First-principles data

Calculations on Sb2Ga2Se3Te3 (space group P2/m) with PET-OMAD-S (machine-learned potential) (remark: doubtful: it includes the strain energy of another functional's geometry) yield a formation enthalpy of -0.20 eV atom⁻¹. Calculations on rhombohedral bismuthyl fluoride (space group R3̄m) (with the lattice vectors of HoOF) with DFT (PBEsol) yield a G_H of 39.53 GPa, an E_VRH of 112.3 GPa, a second-order elastic constant C11 of 290.5 GPa, a second-order elastic constant C12 of 210.0 GPa and a second-order elastic constant C13 of 206.8 GPa. With DFT-LDA, we obtain for monoclinic Ge₄H₈N₂S₂ (space group C2/c) a calculated minimum direct band gap of 2.511 eV. With DFT (PBEsol), we obtain for monoclinic VW₃N₅ (space group Cm) a mean atomic volume of 10.2 Å3/atom.